When Cs2Mg2SnTe4 [C2/m] is calculated with GGA-PBEsol (remark: without LO-TO splitting), the highest optical phonon frequency at Γ is 284 1/cm.
When YCd2AsO6 [R3] is calculated with r²SCAN (remark: without LO-TO splitting), the highest optical phonon frequency at Γ is 739 1/cm.
When RhPb2 [I4/mcm] is calculated with HSE (remark: without LO-TO splitting), the highest optical phonon frequency at Γ is 179 1/cm.
We ran GFN1-xTB (tight binding) on GeC [P-6m2] (-1% biaxial strain in the (0001) plane) (remark: without LO-TO splitting) and found that its highest optical phonon frequency at Γ is 914 1/cm.
When CuAl [P4/mmm] is calculated with GGA-PBEsol (remark: without LO-TO splitting), the highest optical phonon frequency at Γ is 252 1/cm.
When Fe3Cu4Ga [P4/mmm] (on the lattice of Fe3Co4Ga) is calculated with SevenNet-0 (machine-learned potential) (remark: without LO-TO splitting), the highest optical phonon frequency at Γ is 246 1/cm.
We ran HSE on LaNiZnGa2 [I-4m2] (remark: without LO-TO splitting) and found that its highest optical phonon frequency at Γ is 230 1/cm.
When Sn5SiC2 [R3m] is calculated with r²SCAN (remark: without LO-TO splitting), the highest optical phonon frequency at Γ is 582 1/cm.